Task: estimate the DFT (PBEsol) result for Hg5ZnS2Te4 (P3m1) (on the lattice of Cd5ZnS2Te4).
Answer: avg. NN distance rNN 2.614 Å and mean distance between the mercury site and the 4 closest atoms 2.715 Å

Task: estimate the DFT (r2SCAN) result for Bi4 Cd5 Sr1 (P-3m1) (uniaxial [11-20] strain of +1%, laterally clamped).
Answer: avg. NN distance rNN 3.062 Å, minimum distance from Cd to its nearest neighbors 2.986 Å and first-shell Cd bond distance (max.) 3.345 Å

Task: estimate the r2SCAN+rVV10 result for Fe1 P1 S4 (C2/m) (in the FePSe4 lattice).
Answer: avg. NN distance rNN 2.320 Å and mean distance between the sulfur site and the 3 closest atoms 2.336 Å

Q: What does DFT (r2SCAN) give for Cr5 Mn1 (Cmmm) (in the MoCr5 lattice)?
A: The avg. NN distance rNN is 2.494 Å and the mean distance between the manganese site and the 8 closest atoms is 2.503 Å.

Q: What does DFT (PBEsol) give for Fe1 Pd6 Pt2 (C2/m) (+3% [001]/[010] shear strain)?
A: The avg. NN distance rNN is 2.671 Å, the minimum distance from Fe to its nearest neighbors is 2.655 Å and the first-shell Fe bond distance (max.) is 2.757 Å.

Task: estimate the DFT (PBEsol) result for Cd4 S1 Sn2 Te5 (P3m1) (in the Pb4Sn2STe5 lattice).
Answer: avg. NN distance rNN 2.931 Å and mean distance between the cadmium site and the 6 closest atoms 3.155 Å

Q: What does DFT (r2SCAN) give for Al1 As1 In1 Sb1 (Pmm2) (in the InGaSbAs lattice)?
A: The avg. NN distance rNN is 2.609 Å and the mean distance between the aluminum site and the 4 closest atoms is 2.587 Å.

Q: What does DFT (r2SCAN) give for Cu6 Ni1 Zn1 (P4/mmm) ((001) plane strained biaxially by +1.5%, remaining dimensions unchanged)?
A: The avg. NN distance rNN is 2.542 Å, the minimum distance from Ni to its nearest neighbors is 2.530 Å and the first-shell Ni bond distance (max.) is 2.581 Å.

Task: estimate the hybrid DFT (HSE06) result for Ba1 O8 Sb2 Si1 (C2/m) (in the BaSiP2O8 lattice).
Answer: avg. NN distance rNN 1.850 Å and mean distance between the antimony site and the 4 closest atoms 1.872 Å

Task: estimate the hybrid DFT (HSE06) result for Cs2 Si1 Zn1 (Cmcm) ((001) plane strained biaxially by -3%, remaining dimensions unchanged).
Answer: avg. NN distance rNN 3.038 Å, minimum distance from Cs to its nearest neighbors 3.716 Å and first-shell Cs bond distance (max.) 4.305 Å

Q: What does DFT (r2SCAN) give for Rh3 Sb1 Zn2 (P-3m1) (uniaxial [11-20] strain of -2.4%, laterally clamped)?
A: The avg. NN distance rNN is 2.578 Å, the minimum distance from Sb to its nearest neighbors is 2.612 Å and the first-shell Sb bond distance (max.) is 2.665 Å.

Task: estimate the hybrid DFT (HSE06) result for α-tungsten trioxide (P4/nmm) (+4.5% [100]/[001] shear strain).
Answer: avg. NN distance rNN 1.816 Å, minimum distance from W to its nearest neighbors 1.739 Å and first-shell W bond distance (max.) 1.893 Å

Task: estimate the DFT (r2SCAN) result for Ge4 Se5 Sn1 (C2/m) (uniaxial [100] strain of +1%, laterally clamped).
Answer: avg. NN distance rNN 2.762 Å, minimum distance from Se to its nearest neighbors 2.703 Å and first-shell Se bond distance (max.) 2.968 Å

Q: What does DFT (PBEsol) give for Cr1 Mn1 Pd6 (P4/mmm) (in the CrMnNi6 lattice)?
A: The avg. NN distance rNN is 2.467 Å and the mean distance between the palladium site and the 12 closest atoms is 2.472 Å.

Task: estimate the DFT (r2SCAN) result for Ga2 Ir3 Sr1 (P6/mmm) (+1.12% [1-100]/[11-20] shear strain).
Answer: avg. NN distance rNN 2.650 Å, minimum distance from Ga to its nearest neighbors 2.534 Å and first-shell Ga bond distance (max.) 2.541 Å

Task: estimate the DFT (PBEsol) result for InF3 (indium fluoride) (R-3c) ((0001) plane strained biaxially by +1.5%, remaining dimensions unchanged).
Answer: avg. NN distance rNN 2.085 Å, minimum distance from In to its nearest neighbors 2.085 Å and first-shell In bond distance (max.) 2.085 Å

Task: estimate the hybrid DFT (HSE06) result for KNbO3 (potassium niobate) (P4mm) (+5.4% [110]/[001] shear strain).
Answer: avg. NN distance rNN 2.040 Å, minimum distance from O to its nearest neighbors 1.825 Å and first-shell O bond distance (max.) 2.077 Å

Task: estimate the hybrid DFT (HSE06) result for MgGaSbS (R3m) (on the lattice of CdGaSbS).
Answer: avg. NN distance rNN 2.501 Å and mean distance between the magnesium site and the 4 closest atoms 2.645 Å

Task: estimate the DFT (r2SCAN) result for Al1 Ni1 Ti6 (Pm-3) ((001) plane strained biaxially by +1%, remaining dimensions unchanged).
Answer: avg. NN distance rNN 2.528 Å, minimum distance from Al to its nearest neighbors 2.827 Å and first-shell Al bond distance (max.) 2.846 Å

Task: estimate the DFT (r2SCAN) result for Hf2CAs (P63/mmc) (+2% biaxial strain in the (0001) plane, other dimensions held).
Answer: avg. NN distance rNN 2.467 Å, minimum distance from Hf to its nearest neighbors 2.376 Å and first-shell Hf bond distance (max.) 2.376 Å

Q: What does DFT (r2SCAN) give for Ag1 Au1 Co4 Zr6 (I4/mmm) (uniaxial [001] strain of +1%, laterally clamped)?
A: The avg. NN distance rNN is 2.761 Å, the minimum distance from Zr to its nearest neighbors is 2.692 Å and the first-shell Zr bond distance (max.) is 3.170 Å.

Q: What does DFT (r2SCAN) give for Al1 Ga4 Sb5 (Cm) (uniaxial [0001] strain of +1.5%, laterally clamped)?
A: The avg. NN distance rNN is 2.670 Å, the minimum distance from Ga to its nearest neighbors is 2.668 Å and the first-shell Ga bond distance (max.) is 2.686 Å.

Q: What does DFT (r2SCAN) give for Hf1 In4 Rh6 Ti1 (Amm2) ((001) plane strained biaxially by +2%, remaining dimensions unchanged)?
A: The avg. NN distance rNN is 2.736 Å, the minimum distance from Rh to its nearest neighbors is 2.694 Å and the first-shell Rh bond distance (max.) is 3.516 Å.

Q: What does hybrid DFT (HSE06) give for chalcopyrite CuGaTe2 (I-42d) (+1% uniaxial strain along [110], other dimensions held)?
A: The avg. NN distance rNN is 2.613 Å, the minimum distance from Te to its nearest neighbors is 2.602 Å and the first-shell Te bond distance (max.) is 2.652 Å.